First-principles data

compound	system	functional	remark	shortest adsorbate–surface O–Ru distance [Å]
benzaldehyde adsorbed on Ru(0001), with a quarter layer of O in hcp hollows (2×2)	coverage 0.99 per nm², intact	vdW-DF2	a bond of the surface opens	2.13